## an uncharged 180° domain wall in an NbOI2-type monolayer of NbOClBr (Cl above, Br below), started between two pairs of chains, two walls per 4 cells
r2SCAN+rVV10 results
remark: not checked against measurements; the wall may be at a saddle, and functionals differ widely
domain wall formation energy (< 0 when stripe domains are lower in energy): 0.15 meV/Å
w_DW from the steepest inter-row gradient: 3.9 Å
max. polar off-centering between DWs divided by the monodomain value: 1

## SnS-type PbGeS2 monolayer with upper Ge–S and lower Pb–S sublayers, uncharged 180° domain wall, initial wall position between rows, 10-cell supercell containing two walls
LDA results
remark: not checked against measurements; the wall may be at a saddle, and functionals differ widely
domain wall formation energy (< 0 when stripe domains are lower in energy): 40.78 meV/Å
w_DW from the steepest inter-row gradient: 4.0 Å
max. polar off-centering between DWs divided by the monodomain value: 1.02

## uncharged 180° domain wall in a CuInP2S6-type monolayer of CuYP2Se6, started between two rows of mobile ions, two walls per 4 cells
r2SCAN+rVV10 results
remark: not checked against measurements; the wall may be at a saddle, and functionals differ widely
domain wall formation energy (< 0 when stripe domains are lower in energy): -7.32 meV/Å
w_DW from the steepest inter-row gradient: 5.8 Å
max. polar off-centering between DWs divided by the monodomain value: 1.04

## uncharged 180° DW, NbOI2-type monolayer NbOF2, started within a pair of chains, two walls per 2 cells
PBEsol results
remark: not checked against measurements; the wall may be at a saddle, and functionals differ widely
domain wall formation energy (< 0 when stripe domains are lower in energy): -1.79 meV/Å
max. polar off-centering between DWs divided by the monodomain value: 1.09

## uncharged 180° DW, SnS-type monolayer GeSe, at +2% strain along the armchair axis with the other axis held, started between two rows, two walls per 10 cells
r2SCAN+rVV10 results
remark: not checked against measurements; the wall may be at a saddle, and functionals differ widely
domain wall formation energy (< 0 when stripe domains are lower in energy): 162.69 meV/Å
w_DW from the steepest inter-row gradient: 4.0 Å
max. polar off-centering between DWs divided by the monodomain value: 1.03